triclinic Hf1 Ta2 W4 in P1; r2SCAN meta-GGA; volume 17.4 Å³ per atom
monoclinic N5 Nb1 W1 Zr1 in C2/m; r2SCAN meta-GGA; volume 13.4 Å³ per atom
orthorhombic Ca2 Cr2 O7 Sr1 in Cmcm; r²SCAN+U; volume 11.6 Å³ per atom
monoclinic As1 K1 O5 Tc1 in C2/c; r2SCAN meta-GGA; volume 13.3 Å³ per atom